According to r2SCAN + SOC, Mn4GeAs3 (Pmm2) has an orbital contribution to the Ge magnetic moment with spins oriented along the c axis of -0.002 μB and a Ge orbital magnetic moment (spin quantization axis along a) of -0.002 μB.
According to r2SCAN+rVV10, Hf2Te3 (P-1) has an average atomic basin volume of hafnium from Bader analysis of 15.7 Å^3 and an average atomic basin volume of tellurium from Bader analysis of 35.4 Å^3.
At the r2SCAN meta-GGA level, Bi2IrO6 (P4_2/mnm) shows a size of the spin moment per iridium atom with spin-orbit interaction included of 0.51 μB.
According to r2SCAN meta-GGA, MgRhBi2 (P-3m1) has a reflectivity at 450 nm of 54 %, a reflectivity at 550 nm of 62 %, a reflectivity at 633 nm of 65 % and a reflectivity at 650 nm of 65 %.
According to r2SCAN + SOC, MnB2 (Immm) has a magnetic anisotropy constant K of 0.26 MJ/m³, a magnetocrystalline energy of 0.11 meV per magnetic atom and a total spin magnetisation (μ₀M_spin) of 0.19 T. In the lab, MnB2 (AlB2 type, P6/mmm) shows a saturation moment per atom of 0.0833 μB (bulk magnetic measurements).
At the r2SCAN+rVV10 level, C8H12I2Se (C2/c) shows a theoretical lowest direct bandgap including spin-orbit interaction of 2.36 eV.
At the r2SCAN meta-GGA level, ScRu (Imma) shows a 3d-projected electron count per Sc site in the occupied bands of 1.8, a Sc 3d-band center vs. E_F (occupied states) of -2.31 eV, a 4d-projected electron count per Ru site in the occupied bands of 7.5 and a Ru 4d-band center vs. E_F (occupied states) of -2.50 eV.
At the r2SCAN+rVV10 level, C25H32N2O7 (P1) shows a stiffness coefficient c24 of 0.0 GPa, a stiffness coefficient c25 of 1.9 GPa, a stiffness coefficient c26 of 0.5 GPa, a stiffness coefficient c34 of 5.3 GPa, a stiffness coefficient c35 of -0.7 GPa and a stiffness coefficient c36 of -1.3 GPa.